Computed values

Y3VO6 (Ia-3), double counting: following, bands: r2scan, kelvin: 600
functional: r2SCAN+DMFT at 600 K, paramagnetic
paramagnetic DFT+DMFT gap: 1.8 eV
largest screened local moment along one axis from paramagnetic DMFT: 1.96 μB
largest instantaneous local magnetic moment along one axis from DMFT: 2.13 μB

Ba3FeSbO7 (Cmcm), double counting: following, bands: pbesol, kelvin: 600
functional: PBEsol+DMFT at 600 K, paramagnetic
paramagnetic DFT+DMFT gap: 3.07 eV
largest screened local moment along one axis from paramagnetic DMFT: 4.71 μB
largest instantaneous local magnetic moment along one axis from DMFT: 4.74 μB

MgNi4O8 (R-3m, No. 166), double counting: following, bands: r2scan, kelvin: 600
functional: r2SCAN+DMFT at 600 K, paramagnetic
paramagnetic DFT+DMFT gap: 1.34 eV
largest screened local moment along one axis from paramagnetic DMFT: 1.85 μB
largest instantaneous local magnetic moment along one axis from DMFT: 1.90 μB

NiSO4 (nickel sulfate) (Cmcm, No. 63), double counting: following, bands: r2scan, kelvin: 600
functional: r2SCAN+DMFT at 600 K, paramagnetic
paramagnetic DFT+DMFT gap: 5.9 eV
largest screened local moment along one axis from paramagnetic DMFT: 1.89 μB
largest instantaneous local magnetic moment along one axis from DMFT: 1.92 μB

Co2As2O5 (C2/c, No. 15), double counting: following, bands: pbesol, kelvin: 600
functional: PBEsol+DMFT at 600 K, paramagnetic
paramagnetic DFT+DMFT gap: 3.2 eV
largest screened local moment along one axis from paramagnetic DMFT: 2.88 μB
largest instantaneous local magnetic moment along one axis from DMFT: 2.91 μB

Ni5SiO4(BO3)2 (Pnma, No. 62), double counting: following, bands: r2scan, kelvin: 600
functional: r2SCAN+DMFT at 600 K, paramagnetic
paramagnetic DFT+DMFT gap: 5.6 eV
largest screened local moment along one axis from paramagnetic DMFT: 1.89 μB
largest instantaneous local magnetic moment along one axis from DMFT: 1.92 μB

MgV8O20 (Pm, No. 6)
functional: PBEsol+DMFT at 600 K, paramagnetic
remark: probably too wide
paramagnetic DFT+DMFT gap: 0.4 eV

LiMoO(PO4) (P-1)
functional: r2SCAN+DMFT at 600 K, paramagnetic
remark: probably too wide
paramagnetic DFT+DMFT gap: 1.2 eV

Al3VO6 (R3, No. 146), double counting: following, bands: pbesol, kelvin: 600
functional: PBEsol+DMFT at 600 K, paramagnetic
paramagnetic DFT+DMFT gap: 1.79 eV
largest screened local moment along one axis from paramagnetic DMFT: 1.96 μB
largest instantaneous local magnetic moment along one axis from DMFT: 2.15 μB

BaV4O9 (P4/n, No. 85), double counting: following, bands: pbesol, kelvin: 600
functional: PBEsol+DMFT at 600 K, paramagnetic
paramagnetic DFT+DMFT gap: 1.29 eV
largest screened local moment along one axis from paramagnetic DMFT: 1.02 μB
largest instantaneous local magnetic moment along one axis from DMFT: 1.61 μB

Fe9O10 (P-1, No. 2)
functional: PBEsol+DMFT at 600 K, paramagnetic
remark: probably too wide
paramagnetic DFT+DMFT gap: 3.3 eV

MgCdFe4O8 (R3m), double counting: following, bands: pbesol, kelvin: 600
functional: PBEsol+DMFT at 600 K, paramagnetic
paramagnetic DFT+DMFT gap: 3.9 eV
largest screened local moment along one axis from paramagnetic DMFT: 4.73 μB
largest instantaneous local magnetic moment along one axis from DMFT: 4.75 μB